Crystal; System; Method; Remark; Result
phosphosilicate glass (PSG) with P:Si = 1:8 (Si32P4O74 model); reaction P=O + NH3 → P(NH2)-OH of one molecule with one P=O bond, at one 1.46 Å bond picked as typical, with the attacked P bonded to O at 1.46, O at 1.55, O at 1.57 and O at 1.57 Å, and the double bond's O to 1 P, before the molecule comes; r2SCAN+rVV10; the glass is a bond-switching model; "QTAIM charge of the attacked P center 3.78 e; Bader charge of the double-bond O -1.48 e"
borophosphosilicate glass with three B and two P to 14 Si (modelled as Si28B6P4O75); reaction P=O + H2O → P(OH)-OH of one molecule with one P=O bond, at one 1.46 Å bond picked for a low product, with the attacked P bonded to 4 O, and the double bond's O to 1 P, with the molecule beside it, before it reacts; r2SCAN+rVV10; "the glass is a bond-switching model; other bonds change too"; "QTAIM charge of the attacked P center 3.79 e; Bader charge of the double-bond O -1.48 e; atoms-in-molecules (AIM) net charge of the molecule's oxygen -1.37 e; QTAIM charge of the transferred H atom 0.68 e"